DFT results

## zinc-blende InSb in F-43m, Ag on In's site
r2SCAN+rVV10 with HSE06 band edges results
remark: a further charge may be stable; this method missed its lab check
highest stable charge state: 0.00 e

## Al1 Ga3 P4 in P-43m, Hf on the Ga site (HfGa), ordered alloy
DFT-HSE06 results
remark: a further charge may be stable; this method missed its lab check
highest stable charge state: 1 e
lowest thermodynamically stable charge state: 0.00 e

## stibnite Sb2S3 in Pnma, B on Sb's site, on the 4c site with 6 S neighbours at a mean 2.84 Å
DD-RSH-CAM results
remark: a further charge may be stable
highest stable charge state: 0.00 e

## tetragonal HfO2, Li on the Hf site (LiHf)
DD-RSH-CAM results
remark: a further charge may be stable
highest stable charge state: 2 e
lowest thermodynamically stable charge state: -3 e

## YAG (Y3Al5O12), Rh on the Al site (RhAl), Wyckoff 16a site, 6-fold coordinated by O, mean neighbour distance 1.92 Å
DD-RSH-CAM results
remark: the carriers may be the host's own; a charge may not be stable; a further charge may be stable
highest stable charge state: 4 e

## Mg1 Se2 Zn1 in P-4m2, Fe on the Zn site (FeZn), ordered alloy
DFT-HSE06 results
remark: this method missed its lab check
highest stable charge state: 1 e
lowest thermodynamically stable charge state: 0.00 e

## Al4 As1 Sb3 in P-43m, Se on the Sb site (SeSb), ordered alloy
DD-RSH-CAM results
remark: this method missed its lab check
highest stable charge state: 1 e
lowest thermodynamically stable charge state: 0.00 e

## In3AlAs4 in P-43m, Nb on In's site, an ordered alloy
DD-RSH-CAM results
remark: a charge may not be stable
highest stable charge state: 2 e

## Hf1 O4 Zr1 in Cmmm, Ca on the Zr site (CaZr)
DD-RSH-CAM results
highest stable charge state: 2 e
lowest thermodynamically stable charge state: -2 e

## luzonite Ga3AlAs4 in P-43m, F on the As site (FAs), ordered alloy
r2SCAN with HSE06 band edges results
highest stable charge state: 2 e

## wurtzite InN, Mn at an interstitial site (Mn_i)
r2SCAN with HSE06 band edges results
remark: a lower state may be missing; a charge may not be stable; a further charge may be stable; this method missed its lab check
highest stable charge state: 3 e

## cubic Sc2O3, Pd at an interstitial site (Pd_i)
DD-RSH-CAM results
remark: a further charge may be stable; a lower state may be missing; this method missed its lab check
highest stable charge state: 4 e
lowest thermodynamically stable charge state: 0.00 e

## BiSbTe3 in P2/m, interstitial O, an ordered alloy
DFT-HSE06 results
remark: a lower state may be missing; a further charge may be stable; a charge may not be stable; this method missed its lab check
highest stable charge state: 0.00 e
lowest thermodynamically stable charge state: -2 e

## LiNbO3-type LiTaO3, Pd at an interstitial site (Pd_i)
DFT-HSE06 results
remark: a further charge may be stable; a lower state may be missing; the guest may have taken a host atom's site; this method missed its lab check
highest stable charge state: 4 e
lowest thermodynamically stable charge state: 0.00 e

## Al1 In1 P2 in P-4m2, Be on the In site (BeIn)
DD-RSH-CAM results
remark: this method missed its lab check
highest stable charge state: 0.00 e
lowest thermodynamically stable charge state: -1 e

## MgZn3Se4 in P-43m, Ge on Zn's site, an ordered alloy
r2SCAN with HSE06 band edges results
highest stable charge state: 2 e
lowest thermodynamically stable charge state: 0.00 e